Computed values

crystal	symmetry	system	experiment	theory	remark	E$_{form}$ [eV/atom]
TiSiTaC$_3$	C222, orthorhombic	-	-	PET-OMAD-S (machine-learned potential)	-	-0.02
ScNbO$_4$	P-4m2, tetragonal	-	-	DFT-PBE	doubtful: it includes the strain energy of another functional's geometry	-2.95
Cd$_5$HgS$_5$Se	P31m, trigonal	-	-	PET-OMat-S (machine-learned potential)	-	-0.56
CuSe	P6$_3$/mmc, hexagonal	started as NiAs type	CuSe (α, P63/mmc): formation enthalpy -39.5 kJ/mol, or -0.205 eV/atom (298.15 K, direct synthesis calorimetry)	DFT-PBE	-	-0.06